r²SCAN gives the (100) surface of Ba6Au2Al (space group Fmmm) (5.7 Å film) a workfunction of 2.35 eV.
PBEsol predicts that LaYAl2 (space group #123) has an electronic density of states near the Fermi level (within about 0.4 eV) of 0.504 states/eV per atom.
rMS-RPBEl gives a (001)-oriented surface of La3GeS2 (space group #71) (film thickness 18.8 Å) a calculated E_g of 0.00 eV.
PBEsol predicts that ordered ScTe0.75Se0.25 (space group #12) has an electronic density of states near the Fermi level (within about 0.4 eV) of 0.669 states/eV per atom and a ΔH_mix relative to ScTe (P63/mmc) and ScSe (P63/mmc) of 35.96 meV/atom.